formula, space group, method, result
C14H19BO4, P21, HSE06, calculated smallest direct gap 4.96 eV; calculated SOC-corrected band gap 4.96 eV
FeNi2Rh3, Cmmm, r2SCAN, net magnetization 1.3 μB per atom
C12H14CuF3O2, P-1, r²SCAN+rVV10, EFG tensor eigenvalue Vzz for Cu -6.84 ×10²¹ V/m²; Cu-site field-gradient asymmetry parameter 0.05; size of the Cu NMR quadrupolar coupling CQ 36.4 MHz; frequency of the uppermost Cu NQR line 18.2 MHz
Mg3IrCu, Cmcm, r2SCAN, EFG tensor eigenvalue Vzz for Cu 0.60 ×10²¹ V/m²; Cu-site field-gradient asymmetry parameter 0.27; size of the Cu NMR quadrupolar coupling CQ 3.18 MHz; frequency of the uppermost Cu NQR line 1.61 MHz
AuAlS2, Cmme, r²SCAN+rVV10, in-plane electron effective mass 0.31 m0; n-type DOS effective mass 1.2 m0; conduction band effective density of states Nc at 300 K 3.3e+19 cm⁻³; CB1–CB2 separation 0.27 eV; valence-band hole effective mass 1.4 m0; in-plane mh* 1.8 m0
Fe4Pt5Ag, P4/mmm, r2SCAN, real part of the dielectric constant at a wavelength of 633 nm -0.79; imaginary dielectric function ε2(633 nm) 26
GaSbS3, P21/c, r²SCAN+rVV10, 4s-projected electron count per Ga site in the occupied bands 1.0; occupied Ga 4s band center relative to the valence band maximum -7.25 eV; 4p-projected electron count per Ga site in the occupied bands 1.7; 5s-projected electron count per Sb site in the occupied bands 1.8; occupied Sb 5s band center relative to the valence band maximum -7.88 eV; 5p-projected electron count per Sb site in the occupied bands 2.4
C6H7AuN4, P-1, HSE06, calculated band-gap energy 4.7 eV